When a neutral Pb self-interstitial (Pb$_{i}$) in Cl2 Pb1 (Fm$\bar{3}$m) (24-atom cell, Pb-rich) is calculated with DFT-LDA (remark: doubtful: it includes the strain energy of another functional's geometry), the defect formation enthalpy ΔH$_f$ is 1.6 eV.
We ran r²SCAN+SOC on Zn substituting for Au in NaAuGe (Imm2) (1 in 8) (remark: doubtful: it includes the strain energy of another functional's geometry) and found that its energy of substitution is 0.4 eV.
When the (100) surface of HoRh2B2C (I4/mmm) (3.7 Å film) is calculated with r2SCAN meta-GGA (remark: not the ground state), the work function Φ is 4.1 eV.
When Al1 Ga2 Ru3 (100) (Cmmm) (4.2 Å film) is calculated with GGA-PBEsol, the work function Φ is 4.7 eV.
We ran PET-MAD-S 1.6 (machine-learned potential) on ordered AuCu$_2$Mg$_{0.5}$Zn$_{0.5}$ (C222) and found that its V/N is 14 A^3/atom.
We ran r2SCAN meta-GGA on a Sb atom occupying a S lattice site (Sb$_{S}$) (next to 1 Li) in Li2 S4 Th1 Tl2 (C2/m) (1 in 16) and found that its unit cell dimension a is 15.11 Å, its unit-cell edge length b is 4.228 Å, its cell length c is 7.456 Å, its average nearest-neighbor distance at the doped site is 2.901 Å and its volumetric strain based on volume per atom is 1.726 %.
We ran CHGNet 0.3.0 (machine-learned potential) on O10 Ta3 V1 (P1) and found that its V/N is 12 A^3/atom.
When a Hf atom occupying a Ti lattice site (Hf$_{Ti}$) in Ni1 Ti2 W1 (Fm$\bar{3}$m) (1 in 16) is calculated with r²SCAN+SOC (remark: doubtful: it includes the strain energy of another functional's geometry), the energy of substitution is 0.4 eV.
When a Cd atom occupying an Al lattice site (Cd$_{Al}$) (site 1 of 3) in ordered In$_{0.25}$Al$_{0.75}$N (R3m) (1 in 12) is calculated with DFT-LDA (remark: doubtful: the moment doesn't fit the electron count, so bands are partly filled on this k-mesh), the total spin magnetic moment of the cell is 0.614 μ_B and the maximum atom-resolved spin moment is 0.116 μ_B.
When Pb2Sn4S4TeSe (Cm) is calculated with r2SCAN meta-GGA, the E$_{form}$ is -0.5 eV per atom.
When Ti5Nb2Au (I4/mmm) is calculated with GGA-PBEsol, the DOS within ~0.4 eV of E$_F$ is 1.491 states/eV per atom.
We ran HSE06 hybrid DFT on Ca1 Ga1 Rh1 Sr1 (11$\bar{2}$0) (R3m) (8.5 Å film) and found that its work function Φ is 3.0 eV.
We ran GGA-PBEsol on Al1 Ba2 Bi1 O6 (Fm$\bar{3}$m) and found that its E$_{form}$ is -2.4 eV per atom.
When a Te atom occupying a Ru lattice site (Te$_{Ru}$) in Al2 Ru1 (Fddd) (1 in 8) is calculated with DFT-LDA, the computed HOMO-LUMO gap is 0.000 eV.
We ran r2SCAN meta-GGA on In2 Pd1 Sn4 Sr2 (101) (I4/mmm) (17.0 Å film) and found that its average nearest-neighbor distance ⟨d$_{NN}$⟩ is 2.904 Å, its z$_{max}$ − z$_{min}$ of the slab's atomic positions is 15.01 Å and its shortest interatomic distance is 2.659 Å.
We ran HSE06 hybrid DFT on As1 Sr1 (100) (Immm) (6.9 Å film) and found that its electron affinity (EA) is 2.9 eV.
We ran GGA-PBEsol on La2 Sr1 (110) (I4/mmm) (7.9 Å film) and found that its surface formation energy is 0.6 J/m2.
When Ba1 Ca2 P2 (10$\bar{1}$1) (P$\bar{3}$m1) (14.5 Å film) is calculated with r²SCAN+D3(BJ)-ATM+SOC, the E$_{vac}$ − E$_{VBM}$ is 3.4 eV.
We ran GGA-PBEsol on a Zn atom occupying an Ag lattice site (Zn$_{Ag}$) in Ag1 Cr2 S4 (I4$_1$/amd) (1 in 4) and found that its DOS within ~0.4 eV of E$_F$ is 0.394 states/eV per atom, its degree of spin polarisation around E$_F$ is 84.65 %, its total spin magnetic moment of the cell is 21.05 μ_B and its maximum atom-resolved spin moment is 2.609 μ_B.
When As1 Ba3 (R$\bar{3}$m) is calculated with GGA-PBEsol, the computed band gap is 0.0 eV.
When Zn substituting for Al (site 4 of 6) in Ru2NiAgAl6 (C2) (1 in 18) is calculated with r2SCAN meta-GGA, the unit cell dimension a is 4.426 Å, the unit-cell edge length b is 14.14 Å, the cell length c is 4.428 Å, the mean dopant-site bond length (CN = 14) is 2.820 Å and the volumetric strain based on volume per atom is 0.149 %.
We ran DFT-LDA on a neutral missing Zr atom (v$_{Zr}$) (site 2 of 2) in Sc1 Se8 Zr4 (R$\bar{3}$m) (26-atom cell, from the pure elements) (remark: doubtful: it includes the strain energy of another functional's geometry) and found that its defect formation enthalpy ΔH$_f$ is 5.0 eV.
We ran HSE06 hybrid DFT on P substituting for Se in Cu2CdSnS2Se2 (Fmm2) (1 in 8) and found that its energy of substitution is 1.5 eV.
When ordered HfPt$_6$Al$_{0.5}$Ga$_{0.5}$ (I4/mmm) is calculated with TM, the DOS within ~0.4 eV of E$_F$ is 0.474 states/eV per atom and the mixing enthalpy with respect to P4/mmm HfPt$_6$Ga and P4/mmm HfPt$_6$Al is 0.562 meV/atom.
We ran DFT-LDA on Cr1 Cs2 F6 Na1 (Fm$\bar{3}$m) and found that its maximum atom-resolved spin moment is 2.965 μ_B.
When a Ru atom occupying a Fe lattice site (Ru$_{Fe}$) in Co1 Fe2 Ni2 Pt3 (Pmmm) (1 in 8) is calculated with r2SCAN meta-GGA, the DOS within ~0.4 eV of E$_F$ is 0.497 states/eV per atom, the degree of spin polarisation around E$_F$ is -39.78 %, the total spin magnetic moment of the cell is 43.76 μ_B and the maximum atom-resolved spin moment is 3.392 μ_B.
We ran BLYP on a Li atom occupying a Pd lattice site (Li$_{Pd}$) in Ba8 Cu1 Pd3 (R$\bar{3}$m) (1 in 6) (remark: doubtful: it includes the strain energy of another functional's geometry) and found that its energy of substitution is 2.5 eV.
When Hf6 Pt1 Te2 (P$\bar{6}$2m) is calculated with PET-OMat-S (machine-learned potential), the frequency of the lowest Γ-point optical mode (negative values denote imaginary frequencies) is 48.36 cm⁻¹.
We ran GGA-PBEsol on a neutral Se vacancy in Al2S2Se (I41md) (40-atom cell, from the pure elements) and found that its defect formation enthalpy ΔH$_f$ is 2.8 eV.
When a Si atom occupying a Nb lattice site (Si$_{Nb}$) in rock salt NbC (Fm$\bar{3}$m) (1 in 16) is calculated with r2SCAN meta-GGA, the DOS within ~0.4 eV of E$_F$ is 0.375 states/eV per atom.
When ordered Hg$_{0.5}$Zn$_{0.5}$Se (Pmn2$_1$) is calculated with GGA-PBEsol, the bulk modulus K is 57 GPa.
When Hf5 In4 Nb3 (Cm) is calculated with r²SCAN+D3(BJ)+SOC (remark: doubtful: it includes the strain energy of another functional's geometry), the mixing enthalpy with respect to Cmcm Nb$_2$In and Cmcm Hf$_2$In is 11.37 meV/atom.